Computed values

* Nb2FePtSn2 in I-42d: r2SCAN shifted to the HSE06 gap calculated onset–gap separation (E_onset − E_gap) 0.71 eV, absorption threshold for vertical transitions at α = 10 μm⁻¹ 1.89 eV, direct contribution to the absorption coefficient at 589 nm 52 per μm, limiting efficiency of a 0.5-micrometre-thick solar cell based on the direct absorption spectrum 15.7 %
* Na3Np2NbN6 in P-1: r2SCAN shifted to the HSE06 gap calculated onset–gap separation (E_onset − E_gap) 0.03 eV, absorption threshold for vertical transitions at α = 10 μm⁻¹ 1.06 eV, direct contribution to the absorption coefficient at 589 nm 8.2 per μm, limiting efficiency of a 0.5-micrometre-thick solar cell based on the direct absorption spectrum 30.5 %
* Sr3Al2As4 in C2/c: r2SCAN+rVV10 shifted to the HSE06 gap calculated onset–gap separation (E_onset − E_gap) 0.53 eV, absorption threshold for vertical transitions at α = 10 μm⁻¹ 2.66 eV, direct contribution to the absorption coefficient at 589 nm 0.46 per μm, limiting efficiency of a 0.5-micrometre-thick solar cell based on the direct absorption spectrum 15.7 %
* Ba3CaRe2N6 in P-3m1: r2SCAN shifted to the HSE06 gap calculated onset–gap separation (E_onset − E_gap) 0.58 eV, absorption threshold for vertical transitions at α = 10 μm⁻¹ 3.49 eV, direct contribution to the absorption coefficient at 589 nm 0.00 per μm, limiting efficiency of a 0.5-micrometre-thick solar cell based on the direct absorption spectrum 7.4 %
* RbMg4Bi2As in P4/mmm: r2SCAN shifted to the HSE06 gap+SOC calculated onset–gap separation (E_onset − E_gap) 0.23 eV, absorption threshold for vertical transitions at α = 10 μm⁻¹ 2.32 eV, direct contribution to the absorption coefficient at 589 nm 6.1 per μm, limiting efficiency of a 0.5-micrometre-thick solar cell based on the direct absorption spectrum 17.5 %
* LaAuOSe in Cmme: r2SCAN shifted to the HSE06 gap calculated onset–gap separation (E_onset − E_gap) 0.31 eV, absorption threshold for vertical transitions at α = 10 μm⁻¹ 2.84 eV, direct contribution to the absorption coefficient at 589 nm 3.7 per μm, limiting efficiency of a 0.5-micrometre-thick solar cell based on the direct absorption spectrum 19.7 %
* HgScNpO6 in P312: r2SCAN shifted to the HSE06 gap+SOC calculated onset–gap separation (E_onset − E_gap) 0.27 eV, absorption threshold for vertical transitions at α = 10 μm⁻¹ 3.74 eV, direct contribution to the absorption coefficient at 589 nm 0.00 per μm, limiting efficiency of a 0.5-micrometre-thick solar cell based on the direct absorption spectrum 11.5 %
* W11MoO36 in Pmmm: r2SCAN shifted to the HSE06 gap calculated onset–gap separation (E_onset − E_gap) 1.09 eV, absorption threshold for vertical transitions at α = 10 μm⁻¹ 2.75 eV, direct contribution to the absorption coefficient at 589 nm 0.00 per μm, limiting efficiency of a 0.5-micrometre-thick solar cell based on the direct absorption spectrum 6.0 %